Simulation summary

compound; symmetry; system; functional; energy relative to the P63/m phase [meV per atom]
β-Si3N4; P6_3/m; P63 before optimization; PW91; 0.10